* GaAl2NP2 (Cm): r2SCAN a-axis lattice constant 12.02 Å, unit-cell parameter b 3.589 Å, c-axis length 5.062 Å, ρ 3.341 g/cm3, average nearest-neighbor distance ⟨d_NN⟩ 2.075 Å, lattice parameter β (conventional cell) 114.7 °
* KAgC₂ (No. 123): r2SCAN a-axis lattice constant 4.252 Å, c-axis length 5.297 Å, ρ 2.965 g/cm3, average nearest-neighbor distance ⟨d_NN⟩ 1.894 Å
* Ge₂Si (No. 119): r2SCAN a-axis lattice constant 3.954 Å, c-axis length 16.72 Å, ρ 4.405 g/cm3, average nearest-neighbor distance ⟨d_NN⟩ 2.412 Å, minimum first-shell coordination distance d_min of Si 2.404 Å, distance from silicon to the furthest atom in its first coordination sphere 2.409 Å
* 3R-niobium diselenide: r²SCAN+D3(BJ) a-axis lattice constant 3.458 Å, c-axis length 19.16 Å, ρ 6.299 g/cm3, average nearest-neighbor distance ⟨d_NN⟩ 2.597 Å, average distance from Se to its 3 nearest neighbors 2.598 Å [measured: a = 3.45, c = 18.88 Å (3R, phase reported at Nb excess x about 0.11); NbSe2 (2H, P63/mmc): density = 6.3 g/cm³]